Calculated properties

Within MACE-MPA-0 (machine-learned potential), K$_5$LiAs$_2$ (R$\bar{3}$m, #166) is found to have an energy of formation of -0.36 eV/atom.

Within vdW-DF3-opt2, the (0001) surface of VMo4 (R-3m) (17.9 Å film) is found to have a work function of 4.19 eV.

The neutral gold vacancy (next to 8 Au, 2 Mg and 2 Zr) in MgZrAu$_6$ (C2/m, #12) (32-atom simulation cell) was studied in r²SCAN, where its mean outward shift of the defect site's first shell of neighbours equals -0.060 Å and its largest shift of a host atom equals 0.138 Å.

Within LDA, As substituting for Te (site 1 of 2) in Cu2ZnSiSTe3 (Cm) (1 in 12) (remark: doubtful: it includes the strain energy of another functional's geometry) is found to have a substitution energy of 0.52 eV.

Mg$_2$SeTe(11$\bar{2}$0) (R$\bar{3}$m, #166) (film thickness 10.0 Å) was studied in HISS, where its electron affinity equals 3.84 eV.

Within HSE06, MgH$_2$OCl$_2$ (Pnma, #62) is found to have a calculated smallest direct gap of 6.930 eV.

Within r2SCAN+SOC, a neutral interstitial hydrogen atom in Y$_3$PtAuAgIn$_3$ (P3, #143) (27-atom supercell, referenced to the pure elements) (remark: doubtful: it includes the strain energy of another functional's geometry) is found to have a defect formation energy of -0.39 eV.

Within rev-vdW-DF2, HfNb$_2$VC$_4$(100) (I4/mmm, #139) (film thickness 11.1 Å) is found to have a density of states within about 0.2 eV of the Fermi level of 0.455 states/eV per atom.

Within r2SCAN+D3(BJ)+SOC, the (111) surface of Ti6CSb2 (Fm-3m) (9.6 Å film) is found to have a work function of 4.02 eV.

Within r²SCAN, MgScNiCu (F$\bar{4}$3m, #216) is found to have an energy of formation of -0.25 eV/atom.

A two-dimensional structure of MnAs$_2$F$_{12}$ (P$\bar{1}$, #2) (number of layers: 1) was studied in PBEsol+DMFT, where its largest lasting moment of a d shell in the paramagnet equals 4.917 μB and its largest instantaneous moment of a d shell equals 4.925 μB.

Within r2SCAN+D3(BJ)-ATM, TiSn$_3$S$_6$Te$_2$ (P3m1, #156) (remark: doubtful) is found to have a density of states within about 0.4 eV of the Fermi level of 0.258 states/eV per atom.